Simulation summary

formula & symmetry & system & theory & remark & result \\
\hline
germanium (100) surface in the 2×1 reconstruction with one hydrogen atom at each end of every dimer & - & etch step (*Ge)2(*GeH)Ge(OH) + H2O(g) + H2O(g) → (*Ge)(*GeH)Ge(OH)2 + *GeH + H2O(g) (H2O breaking the Ge-Ge back bond, with a second H2O as the proton's relay), cell area 1.28 nm² & r²SCAN+rVV10 & not checked against measurements & co-adsorption energy of both molecules before reaction (negative if bound) -1.04 eV; reaction energy (from the separated reactants to the separated products) 0.41 eV; reaction energy (from the separated reactants to the adsorbed products, before desorption) -0.11 eV; desorption energy of the gaseous product 0.52 eV \\
amorphous indium gallium zinc oxide with an atomic ratio of In:Ga:Zn = 2:3:1 & - & O atom (bonded to 3 Ga; 3.15 Å from the defect) at an O vacancy (charge 0; the missing O was bonded to 2 In and 2 Ga; nearest metals Ga at 1.6 Å, In at 2.0 Å, In at 2.2 Å, Ga at 2.2 Å and Zn at 3.5 Å) & LAK on r²SCAN geometries & such values missed their lab check; a learned potential made the glass & quadrupole coupling C_Q of ¹⁷O 4.99 MHz \\
β-Ga$_2$O$_3$ & - & defect pair of sulfur on the oxygen site and magnesium on the gallium site (S$_{O}$–Mg$_{Ga}$), charge +3, at a 6-fold site of Ga and a 3-fold site of O, C1 symmetry, local vibrational mode: the 2nd highest of 2, mainly a stretch of O-S & HSE06 at r²SCAN's lattice & its lab check passed, but had no case like this; may lie within the host's longitudinal optical band & harmonic wavenumber 883 cm-1 \\
C & Fd-3m & Be on C's site next to Mg on C's site, charge +1, spin 1/2, about Cs symmetry, nucleus: Mg with 1 Be at 1.91 Å and 8 C at 2.02 to 2.58 Å, part of the defect, 2.02 Å from the atom with the most spin & PBEsol on HSE06 geometries & - & quadrupole coupling eQVzz/h of ²⁵Mg -15.2 MHz; net spin on the atom (in its Voronoi cell) 0.049 electrons \\
clean α-Al$_2$O$_3$(0001) slab & - & C atom (in C2H6ClSi; bonded to 3 H and Si; C-Si 1.83 Å) of reacted SiMe2Cl2 (split into C2H6ClSi (on O) and Cl (on Al)), θ = 0.73 nm⁻² & HSE06 ΔSCF on r²SCAN+rVV10 geometries & its lab check passed, but had no case like this; other products may be lower & core-level C 1s binding energy (from the vacuum level of the adsorbate-free surface, calibrated to one measured line) 288.58 eV \\
4H-SiC (11-20), clean & - & N atom (bonded to 2 C and Si, and to Si of the surface) of intact adsorbed SiMe3(NMe2), θ = 0.93 nm⁻² & r²SCAN ΔSCF on r²SCAN+rVV10 geometries & not checked against measurements; at best metastable, as a reacted form is lower & core-level N 1s binding-energy shift (relative to N bonded to 2 C and Si in gaseous SiMe3(NMe2)) 1.74 eV; initial-state part of the N 1s shift (relative to N bonded to 2 C and Si in gaseous SiMe3(NMe2)) 3.67 eV; final-state (screening) part of the N 1s shift (relative to N bonded to 2 C and Si in gaseous SiMe3(NMe2)) -1.93 eV \\
solid Re(C7H11)(CO)3 (C7H11 has SMILES C=C(C)[CH-]C(=C)C) & - & hypothetical molecular crystal, P21/m, primitive cell containing 2 f.u., structure prototype: the Mn analog & rev-vdW-DF2 & this method missed its lab check on differences between like compounds; melting and decomposition are ignored; this method overstates metal-organics' vapor pressures, on average over tenfold; this functional's sublimation energies depend on the pseudopotentials & log10 of the vapor pressure in Pa (25 °C) -0.3; log10 of the vapor pressure in Pa (75 °C) 2.0; log10 of the vapor pressure in Pa (125 °C) 3.7; sublimation temperature at a vapor pressure of 1 Torr 351 K \\
formation of SiH$_3$* and H* from SiH$_4$* on the Ni/Si-terminated NiSi(111) slab with CH$_2$CHCH$_2$ preadsorbed at a surface density of 1.7 nm⁻² & - & supercell area of 1.16 nm² & optB88-vdW//rev-vdW-DF2 & the same calculation in rev-vdW-DF2 missed its lab check on clean surfaces' barriers; it may split as it lands & activation barrier from the adsorbed reactant 0.16 eV \\
reconstructed F-terminated a-HfO$_2$ surface & - & recoil ejection of F from the surface, F atom 1.66 Å below the topmost atom, with 2 F-Hf bonds to the surface, recoil along the outward surface normal, 1.19 nm² cell, 0 K & r²SCAN molecular dynamics & not checked against measurements; a learned potential made the glass & outward kinetic energy left to the F once it has escaped (estimated after a recoil of 10.02 eV) 0.26 eV; outward kinetic energy left to the F once it has escaped (estimated after a recoil of 10.84 eV) 1.42 eV \\
GaAs & - & antimony on the gallium site (Sb$_{Ga}$), charge-neutral & HSE06 (partly with r²SCAN force constants) + T-matrix & not checked against measurements; rough, as its electronic state depends on the k-points; the force constants are rough & lowest resonant phonon-scattering frequency (sharp or broad, from the scattering phase shifts) 0.90 THz \\
H$_2$(ads) on Rh(211) (2.2 CH3C5H4/nm² preadsorbed) & - & supercell area of 1.78 nm² & RPBE//rev-vdW-DF2 & the same calculation in rev-vdW-DF2 missed its lab check on clean surfaces; an adsorbed state may be short-lived; it may split as it lands; the clean surface's cell may differ in width & change in adsorption energy from the clean surface (positive if weaker) 0.27 eV \\
aqueous cleavage of the Ge-Ge bond of Ge(OGeH3)(GeH3)2-GeH3 (a cluster model of germanium under its native oxide) by F⁻ & - & explicit solvation by 3 extra waters, 1 molar etchant, direct channel, not via an adduct & LC-ωPBE-D3(BJ)/SMD//B3LYP-D4 & this method missed its lab check & Gibbs energy of the reactant complex relative to the separated reactants (25 °C) 31.1 kJ/mol; Gibbs energy of the intermediate relative to the separated reactants (with the bond broken and a new group on the center, 25 °C) 133.7 kJ/mol; Gibbs energy of the second transition state relative to the separated reactants (Ge-O forms and H transfer, 25 °C) 152.3 kJ/mol; Gibbs energy of the product complex relative to the separated reactants (25 °C) 56.4 kJ/mol \\
•N≡Si2Ga dangling bond with an added F, near the interface of Si$_3$N$_4$ on polar-face Al$_{0.25}$Ga$_{0.75}$N & - & Al$_{0.25}$Ga$_{0.75}$N(0001) metal face/a-Si$_3$N$_4$ interface 1, 1.3 Å into the Si$_3$N$_4$ & DFT (r2SCAN) & one site in one model; the site was built around H, so may be tight; a lower structure may be missing; the passivant doesn't stay bonded at the defect; the defect moves or rebonds away from this site; not checked against measurements & binding energy (positive if bound) relative to interstitial F 4.7 Å into the amorphous Si3N4 (Fermi level at the VBM of Al0.25Ga0.75N) -0.45 eV; binding energy (positive if bound) relative to interstitial F 4.7 Å into the amorphous Si3N4 (Fermi level at mid-gap of Al0.25Ga0.75N) -0.30 eV; binding energy (positive if bound) relative to interstitial F 4.7 Å into the amorphous Si3N4 (Fermi level at the CBM of Al0.25Ga0.75N) -0.30 eV \\
hexagonal MoC & P-6m2 & Ge in solid solution, rich limits from the elemental reference phases or the onset of spontaneous vacancy formation, neglecting secondary compound phases & RPBE on r²SCAN geometries & the same calculation in r2SCAN missed its lab check; this route is in doubt & equilibrium activation energy of diffusion by Mo vacancies, from its most stable site (Mo-rich) 9.12 eV; equilibrium activation energy of diffusion by Mo vacancies, from its most stable site (C-rich) 8.02 eV \\
β-Si$_3$N$_4$(0001) with surface densities of 6.0 nm⁻² for OH and 6.0 nm⁻² for NH & - & band of the Si-O stretch of OH bonded to Si (mixed with the antisymmetric Si-N stretch of NH bonded to two Si; the lower in wavenumber of 2 such; 6 modes per cell), 1.5 nm² surface cell & r²SCAN+rVV10 & not checked against measurements & infrared intensity (per cell, field normal to the surface) 0.0 km/mol \\
IrSi & Pnma & S trapped at a vacancy of Si, S next to 6 Ir and 2 Si, including the vacancy's formation, S taken from S2 gas, removed Si referred to the pure element & PBEsol on rescaled r²SCAN geometries & not checked against measurements & solution energy (without zero-point energy) 1.11 eV; solution energy (with zero-point energy from r2SCAN) 1.14 eV \\
A-type La$_2$O$_3$ & - & copper on the lanthanum site (Cu$_{La}$), charge +2, spin 1, about C1 symmetry, nucleus: Cu with 4 O at 1.84 to 1.88 Å and 2 La at 3.21 to 3.22 Å, part of the defect, 3.66 Å from the atom with the most spin & DD-PBE0 on HSE06 geometries & transition-metal guests' couplings missed their lab check; a lower, rearranged state exists & isotropic ⁶³Cu hyperfine coupling a -0.53 MHz; axial ⁶³Cu hyperfine coupling b (A∥ = a + 2b) 0.76 MHz \\
bare Mo(110) surface & - & C atom (bonded to 3 H and Al) of intact adsorbed AlMeCl2, θ = 0.89 nm⁻² & PBEsol ΔSCF on r²SCAN+rVV10 geometries & not checked against measurements; at best metastable, as a reacted form is lower; a charge-transfer final state, so the main line may lie higher & core-level C 1s binding-energy shift (relative to C bonded to 3 H and Al in gaseous AlMeCl2, after adding the adsorbate-free surface's work function) -2.31 eV \\
diffusion of subsurface F toward the Si/Ti-terminated TiSi(210) surface & - & axes b < c < a, the most weakly bound atom of an adsorbed layer of 5.1 F atoms/nm² (5 per cell), with the others left on the surface, from its most stable site up to 2.15 Å deep to that on the surface & RPBE + harmonic transition-state theory on rescaled rev-vdW-DF2 geometries and vibrations & not checked against measurements & log10 of the rate constant in s⁻¹ (200 °C) 9.3; log10 of the rate constant in s⁻¹ (300 °C) 9.9; log10 of the rate constant in s⁻¹ (400 °C) 10.3 \\
amorphous indium gallium zinc oxide with an atomic ratio of In:Ga:Zn = 5:1:6 & - & In atom (bonded to 5 O; 2.88 Å from the defect) at interstitial H (charge -1; as a hydroxyl; nearest metals Zn at 2.3 Å, Zn at 2.6 Å, In at 2.7 Å, In at 2.9 Å and In at 2.9 Å) & HSE06 on r²SCAN geometries & such values missed their lab check, which had only other elements; a learned potential made the glass; it may ionize in a larger cell; metals trap two of the electrons, and in HSE06 such forms are almost never as stable as charge +1; includes a lasting rearrangement of the glass & quadrupole coupling C_Q of ¹¹⁵In -129 MHz \\
C on O's site with added H near the interface of amorphous SiO2 on amorphous InGaZnO4 (model 2) & - & 3.4 Å into the amorphous InGaZnO4 from interface 2 & DFT (r2SCAN) & one site in one model; one charge is only metastable; the glass itself may hold the carrier; the passivant doesn't stay bonded at the defect; includes a wider rearrangement of the stack; an unsure charge correction; the same calculation in HSE06 missed its lab check & transition level above valence band of amorphous InGaZnO4 (+7/-1) 1.58 eV \\
clean wurtzite ZnO(10-10) & - & ordered monolayer of the alcohol C8H18O (R-OH → RO* + H*, R = octyl, H* on a surface anion), packing density 4.47 molecules/nm², 3 per supercell & r²SCAN+rVV10 on rev-vdW-DF2 geometries & this kind of calculation missed its lab check; such changes were mostly too negative; protons moved, so the layer isn't quite the equation's product & change in work function on coating (the step in the vacuum level, with no band bending) -0.95 eV \\
Gd substituting for Zr at the 180° domain wall on (100) in ferroelectric orthorhombic (Pca2_1) ZrO$_2$ & - & tetragonal mode preserved across the wall, polar layers in registry, charge state -1, defect at (0, 0, 0) in the nonpolar parent cell, one defect per 51 Å² of wall & r²SCAN+rVV10 & not checked against measurements; uncorrected for its images' field, which can attract the wall & size of its energy difference between the two domains 0.005 eV \\
missing oxygen atom with 2 added hydrogen atoms near the monolayer-WS$_2$/amorphous-HfO$_2$ interface & - & 1.1 Å from interface 1 on the amorphous HfO$_2$ side & HSE06+D3(BJ) & one site in one model & net spin moment (charge state 0) 0.00 μB \\
hydroxylated m-ZrO$_2$(-111) at a bridging OH coverage of 4.5 nm⁻² & - & F atom (bonded to C; one of 7 alike) of intact adsorbed octafluorocyclobutane, θ = 0.75 nm⁻² & HSE06 ΔSCF on r²SCAN+rVV10 geometries & its lab check passed, but had no case like this & core-level F 1s binding energy (from the vacuum level of the adsorbate-free surface, calibrated to one measured line) 694.24 eV \\
bare (100) surface of TiN & - & ordered monolayer of the thiol C6HF5S (R-SH → RS* + ½ H2, R = pentafluorophenyl), packing density 3.74 molecules/nm², 2 per supercell & optB88-vdW on rev-vdW-DF2 geometries & this kind of calculation missed its lab check; such changes were mostly too negative; noisy by about 0.05 eV & change in work function on coating 2.68 eV \\
CH$_2$CH* dissociation to C$_2$H$_2$* + H* over Si-terminated HfSi(210) (lattice constants b < c < a) & - & - & optB88-vdW//rev-vdW-DF2 & not checked against measurements & reaction energy (each species adsorbed separately) 0.31 eV \\
aqueous-phase deprotonation reaction [Pt(C$_2$H$_7$NO)(H$_2$O)$_2$]²⁺ → [Pt(C$_2$H$_6$NO)(H$_2$O)$_2$]⁺ + H⁺ & - & ligand, in any protonation state: ethanolamine & ωB97M-V/C-PCM//B3LYP-D4 with no outer waters and a literature proton hydration energy & the same calculation in ωB97M-V/SMD missed its lab check & pKa at 25 °C -5.1 \\
O$_2$* on Ir(211) at an EtCp precoverage of 1.6 nm⁻² & - & supercell area of 1.82 nm² & optB88-vdW//rev-vdW-DF2 & the same calculation in rev-vdW-DF2 missed its lab check on clean surfaces; an adsorbed state may be short-lived; only a state on top of the layer, and a chemisorbed one may have been missed; it may split as it lands & adsorption energy (negative if bound) -0.27 eV \\
amorphous Ga-Zn oxide (Ga:Zn = 1:1) & - & Ga atom (bonded to 4 O at 1.86 to 1.89 Å), defect-free, quenched sample 5 & DFT (r2SCAN) & such values missed their lab check; a learned potential made the glass; the sign means little, as η is near 1 & quadrupole coupling C_Q of ⁷¹Ga 12.5 MHz; field-gradient asymmetry η 0.97 \\
the aqueous equilibrium [Sn(H2O)5]²⁺ + NH3 ⇌ [Sn(NH3)(H2O)4]²⁺ + H2O & - & - & PBE0-D3(BJ)/SMD//B3LYP-D4 with 12 explicit outer waters & the same calculation in ωB97M-V/SMD missed its lab check; the method's mean absolute error on like measurements is 3.3 log units & log10 of the binding constant at 25 °C 2.6 \\
H-saturated Si(100)-2×1 (two H per dimer, one on each Si) & - & reaction Si-H* + SiH3(NiPr2) → Si-NiPr2* + SiH4 (ligand's swap with surface hydrogen), cell area 1.18 nm² & transition-state theory on rev-vdW-DF2//r²SCAN+rVV10 & not checked against measurements; a higher saddle may lie on the way & log10 of the rate constant of crossing the barrier in s⁻¹ (from the adsorbed state, 100 °C) -8.7; log10 of the rate constant of crossing the barrier in s⁻¹ (from the adsorbed state, 200 °C) -4.2; log10 of the rate constant of crossing the barrier in s⁻¹ (from the adsorbed state, 300 °C) -1.4; log10 of the rate constant of crossing the barrier in s⁻¹ (from the adsorbed state, 400 °C) 0.7 \\